Simulation summary

The Frank partial of vacancy type in cubic BAs (space group F4̄3m) (Burgers vector 1/3⟨111⟩, line along ⟨110⟩, fault plane (111), lowest core structure found, dipole array with cores 14 Å apart) was studied in DFT (r2SCAN) (remark: not checked against measurements), where its shortest B-As bond (at the B core) equals 1.97 Å, its longest B-As bond (at the B core) equals 2.24 Å, its shortest B-B bond (at the B core) equals 1.70 Å and its longest B-B bond (at the B core) equals 1.84 Å.